{"formula": "RuRh2CoAl4", "sg": "P4mm", "case": "-1.5% (001) biaxial strain", "xc": "DFT-PBE", "density of states within about 0.2 eV of the Fermi energy [states/eV per atom]": 0.296, "strain energy Es [meV per atom]": 6.357, "mean biaxial stress (tension positive) [GPa]": -5.568}
{"formula": "InSbNAs", "sg": "P3m1", "case": "with the lattice vectors of InGaNAs", "xc": "r2SCAN+rVV10", "density of states within about 0.2 eV of the Fermi energy [states/eV per atom]": 0.282}
{"formula": "B2 CaCd", "xc": "DFT (LDA)", "density of states within about 0.2 eV of the Fermi energy [states/eV per atom]": 0.649, "⟨vF⟩ [10⁵ m/s]": 6.877}
{"formula": "MgGe2SnTe5", "sg": "P3m1", "case": "uniaxial ε_[0001] = -1.5%, ε⊥ = 0", "xc": "rev-vdW-DF2", "density of states within about 0.2 eV of the Fermi energy [states/eV per atom]": 0.581, "strain energy Es [meV per atom]": 1.176, "uniaxial tensile stress (negative in compression) [GPa]": -0.948}
{"formula": "SnSb", "sg": "P4/mmm", "case": "+0.75% [110] uniaxial strain", "xc": "PBE+D3(BJ)", "density of states within about 0.2 eV of the Fermi energy [states/eV per atom]": 0.539, "strain energy Es [meV per atom]": 0.064, "uniaxial tensile stress (negative in compression) [GPa]": 0.100}
{"formula": "TiC", "sg": "Fm-3m", "case": "with the lattice vectors of VC", "xc": "DFT-PBEsol", "density of states within about 0.2 eV of the Fermi energy [states/eV per atom]": 0.136}
{"formula": "Ga2NP", "sg": "P3m1", "case": "-1.2% (0001) biaxial strain", "xc": "DFT-PBEsol", "density of states within about 0.2 eV of the Fermi energy [states/eV per atom]": 0.086, "strain energy Es [meV per atom]": 3.394, "mean biaxial stress (tension positive) [GPa]": -2.907}
{"formula": "MoPtS3Se", "sg": "Pm", "xc": "r2SCAN+D3(BJ)", "density of states within about 0.2 eV of the Fermi energy [states/eV per atom]": 0.494}
{"formula": "B2 NiAl", "sg": "Pm-3m", "case": "+1.6% biaxial strain in the (110) plane", "xc": "DFT-r2SCAN", "density of states within about 0.2 eV of the Fermi energy [states/eV per atom]": 0.407, "⟨vF⟩ [10⁵ m/s]": 7.441, "strain energy Es [meV per atom]": 6.123, "mean biaxial stress (tension positive) [GPa]": 5.404}
{"formula": "Mo6GaAs", "sg": "Pm-3", "xc": "DFT (LDA)", "density of states within about 0.2 eV of the Fermi energy [states/eV per atom]": 0.470}
{"formula": "Si2C3", "sg": "R3m", "case": "at 9 GPa", "xc": "DFT-PBEsol", "density of states within about 0.2 eV of the Fermi energy [states/eV per atom]": 0.058}
{"formula": "MnRhAg2", "sg": "Fm-3m", "case": "at 3 GPa", "xc": "DFT-r2SCAN", "density of states within about 0.2 eV of the Fermi energy [states/eV per atom]": 0.373, "⟨vF⟩ [10⁵ m/s]": 5.640, "spin polarisation near the Fermi level [%]": -23.44, "maximum local spin moment [Bohr magnetons]": 4.256}
{"formula": "HfZrSnTe6", "sg": "P3m1", "xc": "PBE+D3(BJ)", "density of states within about 0.2 eV of the Fermi energy [states/eV per atom]": 0.347}
{"formula": "TaWO4", "sg": "Cmmm", "xc": "DFT-PBE", "remark": "doubtful", "density of states within about 0.2 eV of the Fermi energy [states/eV per atom]": 0.443}
{"formula": "Ag2CuSn", "sg": "P21/m", "xc": "DFT-r2SCAN", "density of states within about 0.2 eV of the Fermi energy [states/eV per atom]": 0.243}
{"formula": "Co3NiCu3Zn", "sg": "P-6m2", "case": "at 2 GPa", "xc": "DFT-r2SCAN", "density of states within about 0.2 eV of the Fermi energy [states/eV per atom]": 0.661, "spin polarisation near the Fermi level [%]": -50.71, "maximum local spin moment [Bohr magnetons]": 1.793}
{"formula": "WReS4", "sg": "P-6m2", "xc": "DFT-PBE", "density of states within about 0.2 eV of the Fermi energy [states/eV per atom]": 0.625}
{"formula": "TiNiSb", "sg": "F-43m", "xc": "DFT-PBEsol", "density of states within about 0.2 eV of the Fermi energy [states/eV per atom]": 1.062, "⟨vF⟩ [10⁵ m/s]": 2.548, "GH [GPa]": 64.35, "Hill-averaged Young's modulus [GPa]": 167.8, "elastic stiffness constant C11 [GPa]": 229.9, "elastic stiffness constant C12 [GPa]": 99.16}
{"formula": "FeTe", "case": "sheet", "xc": "DFT-PBEsol", "remark": "doubtful", "density of states within about 0.2 eV of the Fermi energy [states/eV per atom]": 0.627, "spin polarisation near the Fermi level [%]": 10.34}
{"formula": "Ge2Ga2Te5", "sg": "P-3m1", "case": "+0.8% biaxial strain in the (0001) plane", "xc": "rev-vdW-DF2", "remark": "doubtful", "density of states within about 0.2 eV of the Fermi energy [states/eV per atom]": 0.392, "strain energy Es [meV per atom]": 0.893}
{"formula": "RuNiAl2", "sg": "P4/mmm", "case": "+1% biaxial strain in the (001) plane", "xc": "DFT-PBE", "density of states within about 0.2 eV of the Fermi energy [states/eV per atom]": 0.357, "⟨vF⟩ [10⁵ m/s]": 5.207, "strain energy Es [meV per atom]": 2.253, "mean biaxial stress (tension positive) [GPa]": 3.119}
{"formula": "Ti3VC2N2", "sg": "Cm", "xc": "DFT-PBEsol", "density of states within about 0.2 eV of the Fermi energy [states/eV per atom]": 0.412}
{"formula": "FeSi-type PtAl", "case": "at 4 GPa", "xc": "RPBE", "remark": "doubtful", "density of states within about 0.2 eV of the Fermi energy [states/eV per atom]": 0.169}
{"formula": "NbRu2Al", "sg": "Fm-3m", "xc": "AM05+SOC", "density of states within about 0.2 eV of the Fermi energy [states/eV per atom]": 0.082}